| Compound | Symmetry | Case | Theory | Remark | EA [eV] |
|---|---|---|---|---|---|
| HgZn2S3 | P3m1 | (11-20) surface, 5.8 Å film | HISS | - | 3.64 |
| rhombohedral VTe$_{2}$H | R3m, rhombohedral | free-standing 2D crystal, 1L nanosheet | r2SCAN+D3(BJ) | - | 4.04 |
| ZrSn2Se6 | R-3 | sheet, 2 layers | HSE06+D3 | - | 5.65 |
| monoclinic Ag$_{3}$Cd$_{2}$BiO$_{6}$ | C2/m, monoclinic | (010) face, slab thickness = 15.2 Å | HSE06 | doubtful: this k-mesh is coarse for a metal | 4.77 |